Calculated properties

Formula	Functional	Remark	Gate dielectric density [g cm⁻³]	Electronic contribution to the insulator's dielectric constant
a-B₀.₈Ge₀.₂O₁.₆ on a 4H-SiC substrate	r²SCAN	a learned potential made the glass	2.044	2.059
a-Si₀.₉Ge₀.₁O₂ on an InGaAs₂ substrate	r²SCAN	a learned potential made the glass; this method failed its lab check	2.433	2.197
a-Ho₀.₉Ge₀.₁O₁.₅₅ on a 1L-WSe₂ substrate	r²SCAN	a learned potential made the glass; this method failed its lab check	8.134	3.714
a-Ta₀.₇Dy₀.₃O₂.₂ on a 4H-SiC substrate	r²SCAN	a learned potential made the glass	7.569	3.938
a-Zr₀.₈Ta₀.₂O₂.₁ on a 4H-SiC substrate	r²SCAN	a learned potential made the glass	5.717	4.377
amorphous Si0.6La0.4O1.8 on GaN	r²SCAN	a learned potential made the glass	4.076	2.962
a-Hf₀.₆Mg₀.₄O₁.₆ on a Si substrate	r²SCAN	a learned potential made the glass; this method failed its lab check	7.271	3.674
a-Si₀.₉Ge₀.₁O₂ on a 4H-SiC substrate	r²SCAN	a learned potential made the glass	2.433	2.197